formula & case & method & remark & equilibrium charge state for EF = E_VBM of a-InGa₃Zn₂O₈ [e] & equilibrium defect charge in the n-type limit, EF = EC of amorphous InGa₃Zn₂O₈ [e] \\
\hline
near-interface N_O in an a-Al₂O₃/a-InGa₃Zn₂O₈ stack & 1.2 Å into the amorphous Al2O3 from interface 1, at a site bonded to 2 Al + 1 Ga & TASK & one site in one model; shallow levels aren't counted; includes a wider rearrangement of the stack; a charge that is stable in HSE06 wasn't tried in r2SCAN & 4 & -1 \\